[HSE06 hybrid DFT] ZnCs2H4 (space group Pnma, #62): calculated Eg = 4.96 eV
[HSE06 hybrid DFT] MgCuRbTe2 (space group Cmme, #67): calculated Eg = 2.93 eV
[GW (G0W0 from r²SCAN)] GaO (space group Imm2, #44): calculated Eg = 3.54 eV
[r²SCAN+rVV10] C6H6AgClN4O4 (space group P-1, #2): calculated Eg = 3.79 eV
[r2SCAN meta-GGA] Al2Co3Mn (space group P-3m1, #164): calculated Eg = 0.00 eV
[HSE06 hybrid DFT] NpFr2O2Br4 (space group P2_1/c, #14): calculated Eg = 2.76 eV
[r2SCAN meta-GGA] PrCo2Al8 (space group Pbam) (remark: 4f levels left out): calculated Eg = 0.00 eV
[HSE06 hybrid DFT] MnGeOS (space group P4/nmm, #129): calculated Eg = 0.00 eV
[HSE06 hybrid DFT] K2B2S7 (space group C2/c, #15): calculated Eg = 3.73 eV
[r²SCAN+rVV10] Rb6BrCl5 (space group C2/m, #12): calculated Eg = 5.29 eV
[r2SCAN meta-GGA] TiRuAs (space group P-62m): calculated Eg = 0.00 eV
[r2SCAN meta-GGA] Cu3Sb2 (space group Ibam): calculated Eg = 0.00 eV
[HSE06 hybrid DFT] BiCaSbO6 (space group P-31c, #163): calculated Eg = 3.27 eV
[HSE06 hybrid DFT] RhSi3P3 (space group P1, #1): calculated Eg = 1.29 eV
[HSE06 hybrid DFT] NbSeO5 (space group P1, #1): calculated Eg = 4.20 eV
[r2SCAN meta-GGA] Ga2ZnHf (space group P4/mmm, #123): calculated Eg = 0.00 eV